Calculated properties

InGaZnO4 (amorphous), O atom (bonded to 2 In, 1 Ga and 1 Zn; 3.22 Å from the defect) at interstitial H (charge +1; as a hydroxyl; nearest metals In at 2.6 Å, In at 2.7 Å, Ga at 3.0 Å, Ga at 3.0 Å and Zn at 3.4 Å) by HSE06 on r2SCAN geometries (remark: such values missed their lab check; a learned potential made the glass) → ¹⁷O NMR quadrupolar coupling parameter C_Q 2.89 MHz